Within PET-OMAD-S+D3(BJ) (machine-learned potential), a neutral germanium-on-sulfur antisite defect (site 1 of 2) in Sn3GeS2Se6 [P3m1] (36 atoms per supercell, pure elements as reference) (remark: doubtful: it relaxed to a cell whose proportions differ from the given one's by over 8%) is found to have an energy of formation of 1.35 eV.
Ba2ZrMnO6 [Fm-3m] was studied in HSE06 (remark: not the ground state), where its crystal density equals 6.591 g/cm3, its average nearest-neighbor distance equals 2.127 Å, its unit cell dimension a equals 8.046 Å and its average bond length from Ba to its 12 closest atoms equals 2.846 Å.
the LaAuAsH (11-20) surface [P3m1] (thickness t = 13.0 Å) was studied in sX-LDA, where its IP equals 4.43 eV.
A two-dimensional crystal of InGa2Te3 [Cm] (number of layers: 2) was studied in HSE06+D3(BJ), where its CBM effective mass equals 0.28 m₀.